DFT results

AgSbSe(010) slab (Pnma, No. 62), 10.7 Å thick; MS-B86bl; work function 4.7 eV